First-principles data

## Sn2CGe (P3m1)
PBEsol results
B0: 75 GPa

## BeZn4SeTe4 (Imm2)
MACE-MPA-0 (machine-learned potential) results
B0: 49 GPa

## Cu2HgSnSeTe3 (Cm)
r2SCAN results
B0: 51 GPa

## MgZrAuPd (F-43m)
PBEsol results
B0: 133 GPa

## YAuGa (P63/mmc)
PBEsol results
B0: 99 GPa

## Rb2AuCl (R-3m)
SevenNet-0+D3(BJ) (machine-learned potential) results
remark: doubtful: it relaxed to a cell whose proportions differ from the given one's by over 8%
B0: 18 GPa

## Y2CoZnC (P4/mmm)
PET-OMat-S (machine-learned potential) results
B0: 102 GPa

## HfTa3Pt8 (Immm)
MACE-MPA-0 (machine-learned potential) results
B0: 240 GPa

## HfGeAs (P4/nmm)
MACE-MPA-0 (machine-learned potential) results
B0: 120 GPa

## HfZr3H8 (I4/mmm)
PBEsol results
B0: 145 GPa

## LiLa2CuO2Te2 (P-4m2)
MACE-MPA-0 (machine-learned potential) results
B0: 65 GPa

## Hg4SSe3 (P-4m2)
PBEsol results
B0: 53 GPa

## Cd2Zn2Se3Te (C2)
MACE-MPA-0 (machine-learned potential) results
B0: 45 GPa

## InGaB2Sb4 (Amm2)
HISS results
B0: 75 GPa

## PtTeI2 (P21/m)
rVV10 results
B0: 20 GPa

## TiCu2Zn (F-43m)
PBEsol results
B0: 147 GPa

## ScPd4AlGa2 (P4/mmm)
PBEsol results
B0: 156 GPa

## TiNbMoRu (F-43m)
SevenNet-l3i5 (machine-learned potential) results
B0: 208 GPa

## SrCa5O6 (C2/m)
MACE-MPA-0+D3(BJ) (machine-learned potential) results
B0: 110 GPa

## Rb2TaSCl5 (I4mm)
PET-MAD-S 1.6+D3(BJ) (machine-learned potential) results
B0: 18 GPa

## half-Heusler NbIrGe (F-43m)
PBEsol results
B0: 208 GPa

## SrLuCuS3 (Cmcm)
r2SCAN results
B0: 63 GPa

## Ba3La (Cmmm)
PBEsol results
B0: 13 GPa

## Ca8CoPt (Fm-3m)
HSE06 results
B0: 28 GPa